Calculated properties

| Compound | Space group | Method | Remark | Energy of mixing from In2O3 and Ti2O3 in the R-3c structure [meV/atom] |
|---|---|---|---|---|
| TiInO3 | R3c, No. 161 | DFT-PBEsol | doubtful: the cell and its end members may not have kept one structure | 84.36 |